{"formula": "B20 CoSi", "sg": "P213", "case": "Pt on Co's site", "xc": "DFT (PBEsol)", "remark": "a doubtful electronic state; not checked against measurements", "trace of the relaxation volume tensor [Å^3]": 7.0, "formation energy sensitivity to equibiaxial tensile strain in the (001) plane, ∂E_form/∂ε [meV/%]": -129, "slope of defect formation energy vs. axial tensile strain, uniaxial stress in the [100] direction [meV/%]": -46}
{"formula": "oxidation of the Ge-H bond in the SiGe cluster model Ge(SiH3)F2-H by aqueous peracetic acid", "case": "3 additional explicit water molecules, 1 M etchant, stepwise oxidation", "xc": "ωB97M-V/C-PCM//B3LYP-D4", "remark": "this method missed its lab check", "free energy of the pre-reaction complex with respect to the isolated reactants at 25 °C [kJ/mol]": 28.1, "Gibbs free energy change for forming the intermediate adduct from the separated reactants at 25 °C [kJ/mol]": 45.9, "Gibbs free energy of the product complex relative to the separated reactants at 25 °C [kJ/mol]": -367.9}
{"formula": "dried amorphous SiO2 substrate with exposed, strained silicon sites and 1.4 × 10¹⁴ free OH groups per cm²", "case": "O atom (bonded to C and Hf, and to Si of the surface) of intact adsorbed Hf(MeCp)2Me(OMe), adsorption density 0.69 nm⁻²", "xc": "r²SCAN ΔSCF on r²SCAN+rVV10 geometries", "remark": "not checked against measurements; one small patch, and a learned potential made the glass; the surface is metastable, as it has a lower form", "core-level O 1s binding-energy shift (relative to O bonded to C and Hf in gaseous Hf(MeCp)2Me(OMe)) [eV]": 1.92, "initial-state part of the O 1s shift (relative to O bonded to C and Hf in gaseous Hf(MeCp)2Me(OMe)) [eV]": 2.26, "final-state (screening) part of the O 1s shift (relative to O bonded to C and Hf in gaseous Hf(MeCp)2Me(OMe)) [eV]": -0.34}
{"formula": "ZB indium phosphide", "case": "hydrogen–hydrogen complex (H_i–H_i), charge 0, atom: In with 4 P at 2.54 to 2.59 Å, 2.4 Å from the defect", "xc": "PBEsol ΔSCF on r²SCAN geometries", "remark": "such values missed their lab check, which had only other elements; one k-point can split like atoms by about 0.3 eV", "In 3d BE shift vs. pristine crystal [eV]": 0.00}
{"formula": "C on O's site in a stack of amorphous Al2O3 between Mo(110) electrodes", "case": "7.9 Å from the electrode's outer plane at interface 1, in the amorphous Al2O3, at a site bonded to 3 Al, 8.9×10¹³ per cm²", "xc": "HSE06 hybrid DFT", "remark": "one site in one model; includes another atom's leaving its site", "equilibrium defect charge state at the electrode's Fermi level [e]": 1, "number of electrons transferred from the defect to the electrode (Bader)": 0.31, "nearest-neighbor distance of the C atom, to O [Å]": 1.46, "Bader partial charge of C [e]": -0.95}
{"formula": "LaF3 bulk phase", "sg": "P-3c1", "case": "etch reaction LaF3(s) + TMEDA(g) → LaF3(TMEDA)(g) (TMEDA = tetramethylethylenediamine)", "xc": "rev-vdW-DF2//r²SCAN+rVV10", "remark": "only r2SCAN+rVV10 has a lab check's verdict", "overall energy of reaction per atom etched [eV]": 2.26}
{"formula": "HfO2/SiO2 bilayer on (001) silicon", "case": "Si atom (bonded to 3 Si at 2.32 to 2.34 Å and 1 As at 2.38 Å; bonded to the added As; 2.0 Å into the Si from the Si/SiO2 interface at the channel's upper face) at a Si dangling bond (backed by two Si and one O) with As in place of the Si (charge 0; 0.5 Å into the Si from the Si/SiO2 interface at the channel's upper face) in a stack", "xc": "r²SCAN ΔSCF on HSE06 geometries", "remark": "atoms' shifts narrowly missed their lab check; one small model of the interface; the frozen core made Si's shifts 12% too large in test molecules", "Si 2p chemical shift relative to the same atom in the absence of the defect [eV]": 0.28}
{"formula": "AlMe2Cl adsorbed on AlN(0001), with OH on three in four of the top Al atoms and H2O on the rest", "case": "coverage 1.00 per nm², intact", "xc": "r²SCAN+rVV10", "remark": "not checked against measurements; the slab has an unscreened polarization field; the surface is metastable, as it has a lower form", "E(adsorbate/surface) − E(surface) − ½E([AlMe2Cl]2) [eV]": -1.07}